{"formula": "β-GaSe", "xc": "r²SCAN+rVV10", "wavenumber of the lowest optical phonon at the Γ point [cm^-1]": 18, "highest Γ-point phonon frequency including LO–TO splitting [cm^-1]": 310}
{"formula": "BiSeBr", "sg": "Pnma, orthorhombic", "xc": "r²SCAN+rVV10", "wavenumber of the lowest optical phonon at the Γ point [cm^-1]": 23, "highest Γ-point phonon frequency including LO–TO splitting [cm^-1]": 196, "average frequency ω_avg of the polar lattice vibrations [cm^-1]": 56}
{"formula": "K₈Li₆Be₆GeF₃₀", "sg": "P3, trigonal", "xc": "r²SCAN+rVV10", "wavenumber of the lowest optical phonon at the Γ point [cm^-1]": 31, "highest Γ-point phonon frequency including LO–TO splitting [cm^-1]": 933}
{"formula": "tetragonal BiOI", "xc": "r²SCAN+D4", "wavenumber of the lowest optical phonon at the Γ point [cm^-1]": 42, "highest Γ-point phonon frequency including LO–TO splitting [cm^-1]": 496, "average frequency ω_avg of the polar lattice vibrations [cm^-1]": 46}
{"formula": "Tl₃SbS₃", "sg": "R3m, rhombohedral", "xc": "r²SCAN+rVV10", "wavenumber of the lowest optical phonon at the Γ point [cm^-1]": 21, "highest Γ-point phonon frequency including LO–TO splitting [cm^-1]": 316, "average frequency ω_avg of the polar lattice vibrations [cm^-1]": 71}
{"formula": "NaBePO₄", "sg": "P2₁/c, monoclinic", "xc": "r²SCAN+rVV10", "wavenumber of the lowest optical phonon at the Γ point [cm^-1]": 99, "highest Γ-point phonon frequency including LO–TO splitting [cm^-1]": 1223}
{"formula": "Ag₂IF·H₂O", "sg": "P2₁, monoclinic", "xc": "r²SCAN+rVV10", "wavenumber of the lowest optical phonon at the Γ point [cm^-1]": 22, "highest Γ-point phonon frequency including LO–TO splitting [cm^-1]": 3229, "average frequency ω_avg of the polar lattice vibrations [cm^-1]": 84}
{"formula": "Ba2CaCl6", "sg": "P-62m", "xc": "r²SCAN+rVV10", "wavenumber of the lowest optical phonon at the Γ point [cm^-1]": 69, "highest Γ-point phonon frequency including LO–TO splitting [cm^-1]": 249, "average frequency ω_avg of the polar lattice vibrations [cm^-1]": 117}